HISS run on regular germanium-germanium bond close to the Ge(001)/nitrided GeO2 interface, 1.1 Å into the Ge from interface 2, at a site bonded to 3 Ge + 1 N (remark: one site in one model; one charge is only metastable; the same calculation in HSE06 missed its lab check) finished: trap energy ET − EV for the +2/0 transition, referenced to the Ge valence band = -0.53 eV